Simulation summary

Q: What does r²SCAN give for Sc2RuZn3 in #194?
A: The electrons per atom (filled shells, Sc 3d) is 2.0, the band centre from the Fermi level (filled shells, Sc 3d) is -1.77 eV, the electrons per atom (filled shells, Ru 4d) is 7.8, the band centre from the Fermi level (filled shells, Ru 4d) is -2.01 eV, the electrons per atom (filled shells, Zn 3d) is 9.9 and the band centre from the Fermi level (filled shells, Zn 3d) is -7.36 eV.

Q: What does r²SCAN give for ScTi2Co2 in #127?
A: The electrons per atom (filled shells, Sc 3d) is 1.9, the band centre from the Fermi level (filled shells, Sc 3d) is -1.76 eV, the electrons per atom (filled shells, Ti 3d) is 3.0, the band centre from the Fermi level (filled shells, Ti 3d) is -1.79 eV, the electrons per atom (filled shells, Co 3d) is 7.9 and the band centre from the Fermi level (filled shells, Co 3d) is -2.05 eV.

Task: estimate the r²SCAN result for BiV3O9 in #20.
Answer: electrons per atom (filled shells, O 2p) 4.8 and band centre from the valence band top (filled shells, O 2p) -2.22 eV

Q: What does r²SCAN give for Mg6Rh2Ir in #164?
A: The electrons per atom (filled shells, Rh 4d) is 8.9, the band centre from the Fermi level (filled shells, Rh 4d) is -1.92 eV, the electrons per atom (filled shells, Ir 5d) is 8.8 and the band centre from the Fermi level (filled shells, Ir 5d) is -1.98 eV.

Task: estimate the r²SCAN result for Ti3Zn2Sn in #65.
Answer: electrons per atom (filled shells, Ti 3d) 3.1, band centre from the Fermi level (filled shells, Ti 3d) -1.82 eV, electrons per atom (filled shells, Zn 3d) 9.9, band centre from the Fermi level (filled shells, Zn 3d) -7.48 eV, electrons per atom (filled shells, Sn 5s) 1.5 and band centre from the Fermi level (filled shells, Sn 5s) -8.50 eV

Q: What does r²SCAN give for Lu3Au3Sb4 in #220?
A: The electrons per atom (filled shells, Sb 5s) is 1.6, the band centre from the valence band top (filled shells, Sb 5s) is -9.31 eV, the electrons per atom (filled shells, Sb 5p) is 3.7 and the band centre from the valence band top (filled shells, Sb 5p) is -2.89 eV.

Q: What does r²SCAN give for Ti9ZnBi2 in #123?
A: The electrons per atom (filled shells, Bi 6p) is 3.8 and the band centre from the Fermi level (filled shells, Bi 6p) is -4.06 eV.

Q: What does r²SCAN give for GdRh5 in #191?
A: The electrons per atom (filled shells, Gd 5d) is 1.9, the band centre from the Fermi level (filled shells, Gd 5d) is -2.49 eV, the electrons per atom (filled shells, Gd 4f) is 7.1, the band centre from the Fermi level (filled shells, Gd 4f) is -4.82 eV, the electrons per atom (filled shells, Rh 4d) is 8.2 and the band centre from the Fermi level (filled shells, Rh 4d) is -2.58 eV.

Task: estimate the r2SCAN+U result for KCu(CO3)F in #26.
Answer: electrons per atom (filled shells, O 2p) 4.8, band centre from the valence band top (filled shells, O 2p) -3.49 eV, electrons per atom (filled shells, F 2p) 5.7 and band centre from the valence band top (filled shells, F 2p) -3.54 eV

Task: estimate the r²SCAN result for CaRh6Se8 in #148.
Answer: electrons per atom (filled shells, Rh 4d) 8.1, band centre from the Fermi level (filled shells, Rh 4d) -2.75 eV, electrons per atom (filled shells, Se 4p) 4.4 and band centre from the Fermi level (filled shells, Se 4p) -4.17 eV

Q: What does r²SCAN give for Co3MnTe4 in P-43m?
A: The electrons per atom (filled shells, Co 3d) is 7.6, the band centre from the Fermi level (filled shells, Co 3d) is -2.88 eV, the electrons per atom (filled shells, Mn 3d) is 5.6, the band centre from the Fermi level (filled shells, Mn 3d) is -3.14 eV, the electrons per atom (filled shells, Te 5s) is 1.9 and the band centre from the Fermi level (filled shells, Te 5s) is -11.57 eV.

Task: estimate the r²SCAN result for InBF4 in Pnma.
Answer: electrons per atom (filled shells, In 5s) 1.9, band centre from the valence band top (filled shells, In 5s) -0.54 eV, electrons per atom (filled shells, In 5p) 0.3, band centre from the valence band top (filled shells, In 5p) -4.61 eV, electrons per atom (filled shells, B 2p) 0.8 and band centre from the valence band top (filled shells, B 2p) -6.67 eV

Task: estimate the r2SCAN+rVV10 result for ordered K1.5Na0.5AgP in #6.
Answer: electrons per atom (filled shells, K 3p) 6.0, band centre from the valence band top (filled shells, K 3p) -14.41 eV, electrons per atom (filled shells, Ag 4d) 9.8, band centre from the valence band top (filled shells, Ag 4d) -4.21 eV, electrons per atom (filled shells, P 3p) 4.5 and band centre from the valence band top (filled shells, P 3p) -1.19 eV

Task: estimate the r²SCAN result for Ti2Rh9Cu in #123.
Answer: electrons per atom (filled shells, Ti 3d) 2.7, band centre from the Fermi level (filled shells, Ti 3d) -2.52 eV, electrons per atom (filled shells, Rh 4d) 8.2, band centre from the Fermi level (filled shells, Rh 4d) -2.86 eV, electrons per atom (filled shells, Cu 3d) 9.7 and band centre from the Fermi level (filled shells, Cu 3d) -2.74 eV

Task: estimate the r²SCAN result for La2RhPdZn in #11.
Answer: electrons per atom (filled shells, Pd 4d) 9.3, band centre from the Fermi level (filled shells, Pd 4d) -3.19 eV, electrons per atom (filled shells, Zn 3d) 10 and band centre from the Fermi level (filled shells, Zn 3d) -7.23 eV

Task: estimate the r²SCAN result for Na4Ca2SiP4 in #9.
Answer: electrons per atom (filled shells, Si 3p) 2.6, electrons per atom (filled shells, P 3p) 4.6 and band centre from the valence band top (filled shells, P 3p) -1.48 eV

Q: What does r²SCAN give for Cu2AgAu2Al2 in #12?
A: The electrons per atom (filled shells, Cu 3d) is 9.7, the band centre from the Fermi level (filled shells, Cu 3d) is -3.60 eV, the electrons per atom (filled shells, Ag 4d) is 9.8, the band centre from the Fermi level (filled shells, Ag 4d) is -5.33 eV, the electrons per atom (filled shells, Au 5d) is 9.7 and the band centre from the Fermi level (filled shells, Au 5d) is -5.21 eV.

Task: estimate the r²SCAN result for Ca6Ni2Bi in #71.
Answer: electrons per atom (filled shells, Ni 3d) 9.1, band centre from the Fermi level (filled shells, Ni 3d) -1.48 eV, electrons per atom (filled shells, Bi 6s) 1.9, band centre from the Fermi level (filled shells, Bi 6s) -10.94 eV, electrons per atom (filled shells, Bi 6p) 4.9 and band centre from the Fermi level (filled shells, Bi 6p) -2.42 eV

Q: What does r²SCAN give for ThTcAsN in #129?
A: The electrons per atom (filled shells, As 4s) is 1.6, the band centre from the Fermi level (filled shells, As 4s) is -11.57 eV, the electrons per atom (filled shells, As 4p) is 3.5, the band centre from the Fermi level (filled shells, As 4p) is -3.81 eV, the electrons per atom (filled shells, N 2p) is 3.8 and the band centre from the Fermi level (filled shells, N 2p) is -2.71 eV.

Task: estimate the r2SCAN+rVV10 result for Fr4HgAs2 in R-3m.
Answer: electrons per atom (filled shells, Hg 5d) 9.9, band centre from the valence band top (filled shells, Hg 5d) -7.17 eV, electrons per atom (filled shells, As 4s) 1.8, band centre from the valence band top (filled shells, As 4s) -9.46 eV, electrons per atom (filled shells, As 4p) 4.6 and band centre from the valence band top (filled shells, As 4p) -0.92 eV

Task: estimate the r²SCAN result for NaInGe2O6 in C2/c.
Answer: electrons per atom (filled shells, In 5s) 0.5, band centre from the valence band top (filled shells, In 5s) -4.87 eV, electrons per atom (filled shells, In 5p) 0.7, band centre from the valence band top (filled shells, In 5p) -3.09 eV, electrons per atom (filled shells, Ge 4s) 0.5 and band centre from the valence band top (filled shells, Ge 4s) -7.01 eV

Task: estimate the r²SCAN result for Zr6Pd5Pt in #2.
Answer: electrons per atom (filled shells, Zr 4d) 3.0, band centre from the Fermi level (filled shells, Zr 4d) -2.32 eV, electrons per atom (filled shells, Pd 4d) 9.2, band centre from the Fermi level (filled shells, Pd 4d) -3.76 eV, electrons per atom (filled shells, Pt 5d) 8.9 and band centre from the Fermi level (filled shells, Pt 5d) -4.02 eV

Task: estimate the r²SCAN result for Ti4CoNiP2 in #6.
Answer: electrons per atom (filled shells, P 3p) 3.9 and band centre from the Fermi level (filled shells, P 3p) -4.55 eV

Q: What does r2SCAN+U give for LaNpF6 in Amm2?
A: The electrons per atom (filled shells, La 5d) is 0.9, the band centre from the valence band top (filled shells, La 5d) is -6.69 eV, the electrons per atom (filled shells, La 4f) is 0.2, the band centre from the valence band top (filled shells, La 4f) is -5.86 eV, the electrons per atom (filled shells, Np 6d) is 0.9 and the band centre from the valence band top (filled shells, Np 6d) is -6.69 eV.